Computed values

Q: What does MACE-MPA-0 (machine-learned potential) give for a neutral Nb monovacancy in TaNbN (P31m) (27-atom host supercell, chemical potentials taken from the elemental phases)?
A: The defect formation enthalpy ΔHf is 2.51 eV.

Q: What does PW91 give for a neutral Sn self-interstitial in SnO₂ (P4₂/nmc) (Sn-rich limit, 24-atom supercell) (remark: doubtful: it includes the strain energy of another functional's geometry)?
A: The defect formation enthalpy ΔHf is 7.54 eV.